At the PBEsol on r2SCAN geometries level, calcium on the aluminum site in Al3 Ni2 (P-3m1) (most favorable crystallographically distinct site, rich conditions limited only by the pure elements or spontaneous vacancies, no other intermetallics or compounds included) (remark: not checked against measurements) shows a dissolution energy of Ca from bulk Ca (Ni-rich) of 1.34 eV and a dissolution energy of Ca from bulk Ca (Al-rich) of 2.38 eV.
At the PBEsol on r2SCAN geometries level, vanadium diffusion via vacancies in N1 Ta1 (P-62m) (substituting for Ta, as a complex with a vacant Ta site) (remark: not checked against measurements; activation energies built on it missed their lab check) shows a migration barrier within the (001) plane of 4.03 eV, an upper-bound activation energy for migration in three dimensions of 4.66 eV and an energy of the highest solute–vacancy exchange transition state above the lowest-energy solute–vacancy pair of 2.96 eV.
According to PBEsol ΔSCF on r2SCAN geometries, iridium on the gallium site in Ga1 N1 (charge +2, atom: Ir with 4 N at 1.93 to 1.98 Å, part of the defect) (remark: such values missed their lab check, which had only other elements; the frozen core may make Ir's shifts too large) has an Ir 4f core-level binding energy shift relative to interstitial Ir in charge state +1 of 2.55 eV.
According to r2SCAN with half a core hole, an O atom (neighbours Zn at 1.92 Å (which has 4 O), Zn at 1.94 Å (4 O), Zn at 1.95 Å (4 O), Zn at 2.19 Å (4 O)) in amorphous ternary oxide containing indium and zinc in a mole ratio of 1 to 3 (melt-quench model no. 6, without defects, 1 eV smearing, energy calibration from the experimental ZnO peak position) (remark: not checked against measurements; a learned potential made the glass) has a cross section at the 1st of 3 maxima in the O K-edge NEXAFS spectrum of 1.32 Mb, a cross section at the 2nd of 3 maxima in the O K-edge NEXAFS of 0.73 Mb and an O K-edge XAS peak height (absolute cross section, 3rd of 3 peaks) of 0.61 Mb.
According to r2SCAN, O-site F in amorphous In-Zn mixed oxide ([In]:[Zn] = 1:1) (fluoride-type F with bonds of 2.10 Å to Zn and of 2.19 and 2.25 Å to In, defect in the +1 state) (remark: a learned potential made the glass) has a highest defect-mode frequency in the harmonic, fixed-host approximation of 370 cm⁻¹ and an atoms-in-molecules (AIM) charge on that fluorine atom of -0.80 e.
At the r2SCAN level, substitutional B on the Si sublattice with added H, close to the interface of SiO₂ on Si(001) (model 2) (depth in Si = 8.0 Å, relative to interface 1) (remark: one site in one model; not checked against measurements) shows a H binding energy at fixed charge state q = -1 (free-atom reference, positive = bound) of 1.13 eV, a hydrogen binding energy referenced to the free atom for a Fermi level at the silicon valence band edge (positive when bound) of 2.15 eV, a BE relative to gas-phase atomic H (EF = (EC + EV)/2 of Si, positive = favorable binding) of 1.77 eV and a binding energy relative to an isolated H atom with the Fermi level at the Si conduction band minimum (positive = bound) of 1.39 eV.
According to ωB97X-D3(BJ), gaseous SnH3(hmds)⁻ (doublet, anion of: (bis(trimethylsilyl)amido)trihydridotin) has a min. Sn-H distance (centre to ligand) of 1.743 Å, a longest centre–ligand distance r_max(Sn–H) of 1.849 Å, a Sn–N distance of 2.327 Å, a smallest angle between two Sn–H bonds at the same Sn atom of 97 deg, a widest angle at tin between two Sn–H bonds of 102 deg and a smallest angle subtended at tin by its hydrogen and nitrogen neighbours of 93 deg.
At the RPBE//r2SCAN+rVV10 level, the removal of one surface atom as NH3(g) on β-phase Si₃N₄(0001) with 6.0 OH and 6.0 NH per nm² and 4.0 HF per nm² adsorbed on it (1.50 nm² slab cell) (remark: not checked against measurements; a rebuilt layer, which a real surface needn't reach; an upper bound; the starting surface has a lower form) shows an E_rem, lowest value among the sites found, any ligands sourced from the surface of 0.14 eV.
At the rev-vdW-DF2 level, Al(CH3CH(CH2)CH3)3 adsorbed on Al/Ni-terminated NiAl(110) precovered with 1.2 iPr-amd per nm² (1.64 nm² cell, iPr-amd: N,N'-diisopropylacetamidinate) (remark: it may split as it lands) shows a Bader net charge Q_ads of -0.05 e, a work function change upon adsorption, ΔΦ of 0.10 eV and a highest unscaled harmonic adsorbate frequency ω_max of 3003 cm⁻¹.
According to r2SCAN, Al-site Ge at an a-type TED in Al1 N1 (P6₃mc) (Burgers vector 1/3⟨11-20⟩, line along [0001], glide plane (1-100), core structure: 4 ring, one defect per 10.0 Å of line) (remark: not checked against measurements) has a charge transition level ε(+1/0) at the dislocation core, relative to the bulk VBM of 1.86 eV, a charge transition level ε(0/-1) at the dislocation core, relative to the bulk VBM of 2.03 eV and an ε(+1/-1) − E_VBM in the bulk of 4.15 eV.
According to PW6B95-D3(BJ)//ωB97X-D3(BJ), the gas-phase insertion reaction of SiHCl with TaBr₅ giving Ta(SiHBrCl)Br₄ (remark: the same calculation in ωB97M-V missed its lab check on transition metals' reaction enthalpies; the bond is only partly broken in the product) has a ΔH of reaction at 298 K of -186.2 kJ/mol.
At the optB88-vdW//rev-vdW-DF2 level, SiH₂CH₃* → SiHCH₃* + H* on Si-terminated HfSi(210) (b < c < a) (remark: not checked against measurements) shows a reaction energy at infinite separation of the adsorbed species of 0.13 eV.
According to B3LYP-D4/C-PCM, the second intermediate in the aqueous cleavage of the Ge-Ge bond of Ge(GeH3)(OH)2-GeH3 (a cluster model of germanium) by HF (4 further explicit waters, etchant at 1 mol/L, associative path; at this point: with the bond broken and a new group on the center) has an interatomic distance r(Ge-Ge) for the bond to the departing group of 4.187 Å, a Ge–F bond distance (new bond) of 1.788 Å and an angle of the new bond relative to the bond to the leaving group of 146 deg.
According to ωB97M-V//ωB97X-D3(BJ), the gas-phase dissociation Pt(MeCp)HMe2⁺ (rearranged) → Pt(MeCp)Me2⁺ + H (remark: not checked against measurements) has a dissociation energy (T = 0 K) of 2.52 eV.
At the r2SCAN-D4/SMD//B3LYP-D4 level, the aqueous oxidation of the Si-H bond of Si(OSiH3)(SiH3)2-H (a cluster model of silicon's native oxide) by peracetic acid with HF (3 further explicit waters, etchant at 1 mol/L, its parts already together, multistep oxidation) (remark: this method missed its lab check; the change with temperature is unreliable) shows a per-bond log10 TST rate (rate in s⁻¹) for 1 M preassociated etchant at T = 80 °C of 1.0.
According to HSE06+D3(BJ)//r2SCAN+rVV10, a single Zn adatom on α-cristobalite SiO2(101) with 4.9 F per nm² (unreacted with the surface) (remark: the same calculation in r2SCAN+rVV10 missed its lab check) has an adsorption energy relative to the isolated gas-phase atom (positive = exothermic) of 0.24 eV.